Computed values

rhombohedral Sb (R-3m), neutral Sb vacancy, 32-atom cell, from the pure elements
functional: DFT-LDA
remark: doubtful: it includes the strain energy of another functional's geometry
E_f: 1.57 eV
experimental value: Sb (rhombohedral, R-3m): vacancy formation energy 1.4 eV

Ti2MoAl (Fm-3m)
functional: DFT (PBEsol)
density of electronic states g(E) within roughly 0.2 eV on either side of the Fermi level: 0.708 states/eV per atom
average band velocity magnitude at EF: 3.163 10⁵ m/s

Na2Au (I4/mcm)
functional: r²SCAN+D3(BJ)
remark: doubtful
density of electronic states g(E) within roughly 0.2 eV on either side of the Fermi level: 0.305 states/eV per atom

perovskite-type ScRh3B
functional: DFT-LDA
density of electronic states g(E) within roughly 0.4 eV on either side of the Fermi level: 0.545 states/eV per atom

CaZnCr4S8 (F-43m)
functional: DFT (PBE)
E_f: -0.87 eV per atom

zinc blende SiSn(110) surface, hydrogen-terminated film, 10.7 Å thick
functional: HSE06@PBE
electron affinity χ: 3.30 eV

Cu2AlGaS4 (I-4)
functional: SCAN
remark: doubtful: it includes the strain energy of another functional's geometry
E_f: -0.84 eV per atom

3R-calcium disilicide (R-3m), Ge_{Si} center, -1.2% biaxial strain in the (0001) plane, 1/32 doping
functional: r2SCAN meta-GGA
remark: doubtful
density of electronic states g(E) within roughly 0.4 eV on either side of the Fermi level: 0.165 states/eV per atom